* Ru-Rh-Ag compound Ru3Rh2Ag (space group P3m1): r²SCAN atomic volume 14 Å^3/atom
* Cd2Ge2AsP3 (space group C2): PET-OMat-S (machine-learned potential) atomic volume 24 Å^3/atom
* L12 CrNi3 (space group Pm-3m): r²SCAN atomic volume 11 Å^3/atom
* Cu-Ag compound Cu2Ag5 (space group C2/m): GGA-PBEsol atomic volume 15 Å^3/atom
* CdZn2S3 (cadmium zinc sulfide) (space group P3m1), under 1.5 GPa: PBEsol+D3(BJ) atomic volume 20 Å^3/atom
* Pt5GaP (space group P4/mmm): SevenNet-l3i5 (machine-learned potential) atomic volume 15 Å^3/atom
* ScCoIr2B2 (scandium cobalt iridium boride) (space group Cccm), (010)-plane biaxial strain: -1%: r²SCAN atomic volume 12 Å^3/atom
* V-Cr compound V2Cr3 (space group I4/mmm): MACE-MPA-0 (machine-learned potential) atomic volume 12 Å^3/atom
* CaIn2Si2 (space group C2/m): HSE atomic volume 24 Å^3/atom
* SrHfSb (strontium hafnium antimonide) (space group I4/mmm): SG4 atomic volume 28 Å^3/atom
* La-Zn-Ga compound La3Zn2Ga (space group P4/mmm): SCAN+rVV10 atomic volume 26 Å^3/atom
* CdInGaTe4 (cadmium indium gallium telluride) (space group I-4): GGA-PBEsol atomic volume 33 Å^3/atom